{"compound": "P2PbZn", "space_group": "I-42d", "system": "+2% equibiaxial strain in (001)", "method": "DFT-LDA", "E(ε) − E(0) [meV per atom]": 5.861, "⟨σ_∥⟩ (tension positive) [GPa]": 1.988}
{"compound": "LaBrClI", "space_group": "Pm", "system": "+1.12% shear strain between [100] and [010]", "method": "SevenNet-l3i5 (machine-learned potential)", "E(ε) − E(0) [meV per atom]": 0.225, "shear stress τ [GPa]": 0.193}
{"compound": "Hf3N4 (hafnium(IV) nitride)", "space_group": "C2/m", "system": "-1.5% equibiaxial strain in (001)", "method": "GGA-PBEsol", "E(ε) − E(0) [meV per atom]": 7.676, "⟨σ_∥⟩ (tension positive) [GPa]": -6.452}
{"compound": "hexagonal perovskite barium nickelate", "system": "+0.75% equibiaxial strain in (10-10)", "method": "MACE-MPA-0 (machine-learned potential)", "E(ε) − E(0) [meV per atom]": 1.058, "⟨σ_∥⟩ (tension positive) [GPa]": 1.650}